{"compound": "wurtzite GaN co-doped with Zn (8.33% of cation sites) and Sn (8.33% of cation sites)", "system": "zero stress, single Ga40Zn4Sn4N48 SQS, homogeneous polarization switching via the nonpolar h-BN-like phase", "method": "r²SCAN+rVV10", "V_TS per cation [Å3]": 22.87, "axial ratio c/a of the saddle-point configuration": 1.425, "calculated band gap (at the transition state) [eV]": 1.3}
{"compound": "polar o-HfO2 with 6.25% of the cations replaced by Y and 1.56% of the O sites left vacant as compensation", "system": "(001)-oriented film at 0% epitaxial strain, biaxial, one Hf30Y2O63 special quasirandom structure, uniform switching through the Pbcm phase, oxygen ions passing through the cation planes", "method": "r²SCAN+rVV10", "V_TS per cation [Å3]": 32.80, "calculated band gap (at the transition state) [eV]": 3.8}
{"compound": "zinc-blende-type Al0.67Sc0.33N alloyed with Ca and Ti at cation fractions of 8.33% and 8.33%, respectively", "system": "zero external stress, random alloy modelled by one Al24Sc16Ti4Ca4N48 SQS", "method": "r²SCAN+rVV10", "cell volume normalised by the number of cation sites [Å3]": 24.63}
{"compound": "polar orthorhombic (Pca21) ZrO2 with Nb on 6.25% of the cation sites and N on 3.12% of the anion sites", "system": "stress-free, one quasi-random Zr30Nb2O62N2 cell, lowest unconstrained path found for polarization reversal in 32 formula units", "method": "r²SCAN+rVV10", "V_TS per cation [Å3]": 33.90, "calculated band gap (at the transition state) [eV]": 3.6}
{"compound": "antipolar orthorhombic (Pbca) HfO2 with Al on 12.5% of the cation sites and compensating vacancies on 3.12% of the O sites", "system": "clamped to the polar phase's (111) plane at 0% biaxial strain, in its own lowest orientation, one quasi-random Hf28Al4O62 cell", "method": "r²SCAN+rVV10", "cell volume normalised by the number of cation sites [Å3]": 32.42, "mean biaxial stress (tension positive) [GPa]": 3.3}
{"compound": "polar o-ZrO2 with 6.25% of the cations replaced by Sr and 3.12% of the O sites left vacant as compensation", "system": "(111)-oriented film at -2% epitaxial strain, biaxial, one Zr30Sr2O62 special quasirandom structure, uniform switching through the Pbcm phase, oxygen ions passing through the cation planes", "method": "r²SCAN+rVV10", "V_TS per cation [Å3]": 33.29, "calculated band gap (at the transition state) [eV]": 3.8}
{"compound": "ZrO2 (Pca2₁) doped with Sn at 6.25% of the cation sublattice", "system": "film orientation (111), 0% biaxial strain, Zr30Sn2O64 simulation cell, one quasi-random structure", "method": "r²SCAN+rVV10", "cell volume normalised by the number of cation sites [Å3]": 33.88, "mean anion polar displacement (fluorite reference) [Å]": 0.280, "mean biaxial stress (tension positive) [GPa]": -0.3}
{"compound": "cubic rocksalt (B1) GaN with 25% chromium substitution on the cation sublattice", "system": "zero external stress, random alloy modelled by one Ga36Cr12N48 SQS", "method": "r²SCAN+rVV10", "remark": "an electronic state is unsure", "cell volume normalised by the number of cation sites [Å3]": 18.55, "net cell spin moment with initial moments aligned parallel [μB]": 36}
{"compound": "wurtzite Al0.67Sc0.33N with As on 2.08% of the anion sites", "system": "stress-free, one quasi-random Al32Sc16N47As cell, lowest unconstrained path found for polarization reversal in 48 formula units", "method": "r²SCAN+rVV10", "V_TS per cation [Å3]": 23.55, "axial ratio c/a of the saddle-point configuration": 1.507, "calculated band gap (at the transition state) [eV]": 2.7}
{"compound": "layered hexagonal (held flat) AlN with Mg on 12.5% of the cation sites and Zr on 12.5% of the cation sites, with the dopants confined to every second basal plane", "system": "Al36Mg6Zr6N48 cell at its equilibrium lattice parameters", "method": "r²SCAN+rVV10", "cell volume normalised by the number of cation sites [Å3]": 21.23, "c/a": 1.261}
{"compound": "wurtzite GaN co-doped with Mg (37.5% of cation sites) and W (12.5% of cation sites)", "system": "zero stress, single Ga24Mg18W6N48 SQS, lowest-energy unconstrained switching path found, 48 f.u. reversed", "method": "r²SCAN+rVV10", "V_TS per cation [Å3]": 24.70, "axial ratio c/a of the saddle-point configuration": 1.572, "calculated band gap (at the transition state) [eV]": 0.3}
{"compound": "polar orthorhombic (Pca21) ZrO2 with Mg on 3.12% of the cation sites, compensating vacancies on 1.56% of the O sites and uncompensated vacancies on 1.56% of the O sites", "system": "stress-free, one quasi-random Zr31MgO62 cell, uniform polarization reversal with the polar and spacer layers swapping roles", "method": "r²SCAN+rVV10", "V_TS per cation [Å3]": 33.87, "calculated band gap (at the transition state) [eV]": 1.5}
{"compound": "wurtzite Al0.75Sc0.25N with As on 4.17% of the anion sites", "system": "stress-free, one quasi-random Al36Sc12N46As2 cell, lowest unconstrained path found for polarization reversal in 48 formula units", "method": "r²SCAN+rVV10", "V_TS per cation [Å3]": 23.51, "axial ratio c/a of the saddle-point configuration": 1.561, "calculated band gap (at the transition state) [eV]": 2.8}
{"compound": "polar o-Hf0.5Zr0.5O2 with 6.25% of the cations replaced by Ca and 3.12% of the O sites left vacant as compensation", "system": "polar-phase (001) in-plane lattice, ε_∥ = 0%, this phase in its lowest-energy epitaxial orientation, single quasirandom Hf15Zr15Ca2O62 supercell", "method": "r²SCAN+rVV10", "cell volume normalised by the number of cation sites [Å3]": 33.84, "mean biaxial stress (tension positive) [GPa]": 0.0}
{"compound": "polar o-Hf0.25Zr0.75O2 with 6.25% of the cations replaced by Ca and 3.12% of the O sites left vacant as compensation", "system": "zero external stress, random alloy modelled by one Zr23Hf7Ca2O62 SQS", "method": "r²SCAN+rVV10", "cell volume normalised by the number of cation sites [Å3]": 34.05, "mean anion polar displacement (fluorite reference) [Å]": 0.264}
{"compound": "planar-constrained hexagonal h-GaN with 4.17% of the cations replaced by Li and 4.17% by P", "system": "zero external stress, random alloy modelled by one Ga44Li2P2N48 SQS", "method": "r²SCAN+rVV10", "cell volume normalised by the number of cation sites [Å3]": 22.10, "c/a": 1.454}
{"compound": "Be/Zr co-doped rocksalt AlN with 25% Be and 25% Zr on the cation sites", "system": "zero external stress, random alloy modelled by one Al24Be12Zr12N48 SQS", "method": "r²SCAN+rVV10", "cell volume normalised by the number of cation sites [Å3]": 19.06}
{"compound": "Be-substituted Pbca HfO2 (antipolar orthorhombic), Be/(all cations) = 3.12%, compensating O vacancy site fraction = 1.56%", "system": "polar-phase (111) in-plane lattice, ε_∥ = -2%, this phase in its lowest-energy epitaxial orientation, single quasirandom Hf31BeO63 supercell", "method": "r²SCAN+rVV10", "cell volume normalised by the number of cation sites [Å3]": 32.15, "mean biaxial stress (tension positive) [GPa]": -7.7}
{"compound": "wurtzite GaN with Be on 12.5% of the cation sites and Hf on 12.5% of the cation sites", "system": "stress-free, one quasi-random Ga36Be6Hf6N48 cell, lowest unconstrained path found for polarization reversal in 48 formula units", "method": "r²SCAN+rVV10", "V_TS per cation [Å3]": 23.06, "axial ratio c/a of the saddle-point configuration": 1.613, "calculated band gap (at the transition state) [eV]": 2.2}